DFT results

PBEsol run on Cl3CoTl (P63/mmc, #194), -2.4% biaxial strain in the (10-10) plane finished: DOS within ~0.2 eV of EF = 0.970 states/eV per atom, spin polarization around the Fermi energy = -77.85 %, maximum spin magnetic moment on a single atom = 2.386 μ_B, strain-induced change in total energy = 4.782 meV per atom, average in-plane stress (σxx + σyy)/2 (tensile > 0) = -1.366 GPa